Simulation summary

the aqueous cleavage of the Si-N bond of Si(CH3)(OH)2-NHSiH3 (a cluster model of SiCN) by water, 3 further explicit waters, in pure water, associative path by DLPNO-CCSD(T)/CBS//B3LYP-D4 plus ωB97M-V/SMD solvation (remark: this method missed its lab check) => free energy of the pre-reaction complex with respect to the isolated reactants at 25 °C 19.9 kJ mol⁻¹, Gibbs energy of the addition intermediate at 25 °C measured from the isolated reactants 109.1 kJ mol⁻¹, Gibbs free energy change from the separated reactants to the product complex at 25 °C -13.8 kJ mol⁻¹
polar orthorhombic (Pca21) HfO2 with Sc on 3.12% of the cation sites and Ta on 3.12% of the cation sites, stress-free, one quasi-random Hf30ScTaO64 cell by r2SCAN+rVV10 (remark: not checked against measurements) => lattice parameter a 5.227 Å, b-axis lattice constant 5.013 Å, lattice constant c 5.039 Å
a-SiO₂ (4.1 Si-CH₃/nm²), Hf atom (bonded to 4 Cl, and to 2 O of the surface) of intact adsorbed HfCl4, coverage = 0.69/nm2 by PBEsol ΔSCF on r2SCAN+rVV10 geometries (remark: its lab check passed, but had no case like this; one small patch, and a learned potential made the glass; its calibration, in a metal, may not carry over; at best metastable, as a reacted form is lower; less sure for a transition metal in a compound) => Hf 4f7/2 XPS peak position on a binding-energy scale zeroed at the adsorbate-free surface's vacuum level and calibrated with one measured line 21.77 eV
MoHCl₃ + Cl channel of gas-phase MoHCl₄ dissociation by B2GP-PLYP-D3(BJ)//ωB97X-D3(BJ) (remark: not checked against measurements) => bond dissociation energy (BDE) at 0 K 2.40 eV
reaction in water in which peracetic acid oxidizes the Si–Si bond of Si(SiH₃)F₂–SiH₃ (a molecular model of silicon), with 3 extra water molecules treated explicitly, 1 mol L⁻¹ etchant, oxidation via a multistep mechanism by ωB97M-V/SMD//B3LYP-D4 (remark: this method missed its lab check) => free energy of the pre-reaction complex with respect to the isolated reactants at 25 °C 23.2 kJ mol⁻¹, free energy of TS1 (Si–O formation with H transfer) relative to the isolated reactants at 25 °C 35.6 kJ mol⁻¹, Gibbs energy of the addition intermediate at 25 °C measured from the isolated reactants 28.5 kJ mol⁻¹, free energy of the second transition state (formation of the Si-O bond with cleavage of the Si-Si and O-O bonds) with respect to the isolated reactants at 25 °C 58.2 kJ mol⁻¹, Gibbs free energy change from the separated reactants to the product complex at 25 °C -535.2 kJ mol⁻¹
a free-standing (001) film of 6 cation layers cut from anatase (I41/amd) TiO2, 2×2 cell, with 6 HF taken up on each face per 57 Å² cell by r2SCAN+rVV10 (remark: not checked against measurements; some molecules are loosely bound and turn easily; sensitive to the arrangement of H; the k-mesh can miss a band edge) => χ (bulk CBM, two-surface average) 5.32 eV
rutile tin dioxide, point defect Pt_Sn, charge 0, atom: O with 1 Pt at 2.03 Å and 2 Sn at 2.07 Å, 2.0 Å from the defect by PBEsol ΔSCF on r2SCAN geometries (remark: such values missed their lab check) => O 1s XPS chemical shift relative to the defect-free host 0.14 eV
wurtzite AlN with 4.17% Zn and 4.17% Ti on the cation sublattice, no applied stress, one quasirandom Al₄₄Zn₂Ti₂N₄₈ supercell, single-domain homogeneous reversal by way of the h-BN-type structure by HSE06 on r2SCAN+rVV10 geometries (remark: not checked against measurements) => energy barrier for polarization reversal 203.6 meV per formula unit
Ga in place of one Rh atom 0.5 Å below the Si-terminated MnP-type RhSi(011) surface, axes b < a < c, Ga relaxes off the site by RPBE on rescaled rev-vdW-DF2 geometries (remark: the same calculation in rev-vdW-DF2 missed its lab check on pure metals) => substitutional incorporation energy (Ga source: gaseous GaH₃ minus 3/2 H₂, Rh sink: crystalline Rh) 0.30 eV
Si₀.₅Ge₀.₅(100) with Si–OH and Ge–H on every dimer, alternating sides along the dimer row, surface Si atom (bonded to O, 2 Si and Ge; 1.6 Å below the surface's top heavy atom) by r2SCAN ΔSCF on r2SCAN+rVV10 geometries (remark: one random arrangement of the alloy) => Si 2p3/2 core-electron binding energy (CEBE) relative to vacuum after calibration to a single measured line 104.51 eV, ΔBE(Si 2p3/2) vs. the substrate peak 0.87 eV, Si 2p3/2 initial-state shift vs. the substrate line 0.46 eV, screening component of the substrate-referenced silicon 2p3/2 binding-energy shift 0.41 eV
clean Si(001)-2×1, strained by +3.0% in its plane, reaction Sb (adatom) + Si (top layer) → Sb (top layer) + Si (adatom) (incorporation of an adatom), A_cell = 2.51 nm² by r2SCAN+rVV10 (remark: a bare dimer is flat rather than buckled in some state; on this stretched face a flat dimer may be lower) => mean length of the Sb atom's bonds to the host (as an adatom) 2.59 Å, mean length of the Sb atom's bonds to the host (in the top layer) 2.65 Å
reaction Cu(dmap)2* → Cu(CH3N(CH3)CH2C(CH3)O)(dmap)* + H* on Al-terminated θ-CuAl2(001) precovered with 15.9 Al per nm², 1.83 nm² cell, dmap: 1-dimethylamino-2-propoxide by harmonic transition-state theory on RPBE//rev-vdW-DF2 (remark: may be too fast, as any rise to the separated fragments isn't counted) => reactive sticking coefficient at 300 °C (log10) 0.0